{"compound": "MgPdF6", "space_group": "P-31c, No. 163", "method": "DFT-r2SCAN", "avg. on-site spring constant k of Mg [N/m]": 161, "avg. on-site spring constant k of Pd [N/m]": 786, "avg. on-site spring constant k of F [N/m]": 161}
{"compound": "NiAl2S4", "space_group": "P4_122, No. 91", "method": "DFT-r2SCAN", "avg. on-site spring constant k of Ni [N/m]": 119, "avg. on-site spring constant k of Al [N/m]": 163, "avg. on-site spring constant k of S [N/m]": 156}
{"compound": "ABW-type RbAlSiO4", "method": "DFT-r2SCAN", "avg. on-site spring constant k of Rb [N/m]": 31, "avg. on-site spring constant k of Al [N/m]": 486, "avg. on-site spring constant k of Si [N/m]": 776, "avg. on-site spring constant k of O [N/m]": 342}
{"compound": "Ba2YMoO6", "space_group": "P-1, No. 2", "method": "r2SCAN+U", "avg. on-site spring constant k of Ba [N/m]": 87, "avg. on-site spring constant k of Y [N/m]": 257, "avg. on-site spring constant k of Mo [N/m]": 469, "avg. on-site spring constant k of O [N/m]": 155}